First-principles data

The (010) surface of FeSb2 (Pnnm) (9.6 Å film) was studied in GGA-PBEsol, where its DOS near E_F (about ±0.2 eV) equals 0.723 states/eV per atom, its DOS spin polarization near E_F equals -5.95 % and its largest atomic spin magnetic moment equals 1.836 μB. the (0 1 0) Rh₃Mg₂Si surface (No. 65) (slab thickness = 19.0 Å) was studied in GGA-PBEsol, where its DOS near E_F (about ±0.2 eV) equals 0.322 states/eV per atom. Within r2SCAN+D3(BJ), In₃Au₂ (No. 194) is found to have a DOS near E_F (about ±0.2 eV) of 0.349 states/eV per atom. the (1 0 0) Zn₂Au₅ surface (No. 15) (slab thickness = 12.7 Å) was studied in r²SCAN, where its DOS near E_F (about ±0.2 eV) equals 0.323 states/eV per atom. The (100) surface of Co2Ni3Cu2 (I4mm) (6.1 Å film) was studied in GGA-PBEsol, where its DOS near E_F (about ±0.2 eV) equals 1.030 states/eV per atom, its DOS spin polarization near E_F equals -65.02 % and its largest atomic spin magnetic moment equals 1.921 μB. YFeB (P4/nmm) was studied in r²SCAN, where its DOS near E_F (about ±0.2 eV) equals 0.710 states/eV per atom, its DOS spin polarization near E_F equals -42.07 % and its largest atomic spin magnetic moment equals 1.255 μB. The (100) surface of WP2 (Cmc21) (7.9 Å film) was studied in r2SCAN+SOC, where its DOS near E_F (about ±0.2 eV) equals 0.681 states/eV per atom. Within TM, Zn₂Cu₂MgSr (No. 164) is found to have a DOS near E_F (about ±0.2 eV) of 0.455 states/eV per atom. The (110) surface of Fe2Ni3Cu (P4/mmm) (3.5 Å film) was studied in GGA-PBEsol, where its DOS near E_F (about ±0.2 eV) equals 1.195 states/eV per atom, its DOS spin polarization near E_F equals -61.33 % and its largest atomic spin magnetic moment equals 2.913 μB. In₄Au₅Ni (No. 12) was studied in HSE, where its DOS near E_F (about ±0.2 eV) equals 0.354 states/eV per atom. Within GGA-PBEsol, SrZnIn2Sn (I4mm) is found to have a DOS near E_F (about ±0.2 eV) of 0.252 states/eV per atom. Within GGA-PBEsol, the (1 0 0) PdIr₂Si₂ surface (No. 127) (slab thickness = 14.0 Å) is found to have a DOS near E_F (about ±0.2 eV) of 0.434 states/eV per atom.